Simulation summary

α-quartz SiO$_{2}$(0001) with 9.7 × 10¹⁴ F atoms/cm², etch step (*O)2SiF2 + H2O(g) → (*O)SiF2(OH) + *OH (H2O breaking the Si-O back bond), 1.44 nm² cell; HSE06-D3(BJ)//r2SCAN+rVV10 with a ωB97M-V cluster correction (remark: r2SCAN+rVV10 missed its lab check on barriers; a higher saddle may lie on the way); E$_{act}$ (adsorbed reactants → TS) 1.25 eV; saddle-point energy relative to the separated-reactant asymptote 0.93 eV; E$_{a}$,rev 1.04 eV
clean Si(001)-(2×1) apart from the reaction site, reaction PH* → P* + H* (decomposition of an adsorbed fragment; the group's H moves to a surface Si atom that is bonded to its site) bridging neighbouring atoms of two dimers in one row (Si and Si), 2.36 nm² cell; r2SCAN+rVV10 (remark: this method missed its lab check on barriers; a state with two lone dangling bonds may have a lower, spin-polarized form; other bonds change too; the path was followed in a higher electronic state; the surface rearranged as it relaxed); activation energy from the start of the reaction path 0.93 eV; E$_{a}$,rev 1.06 eV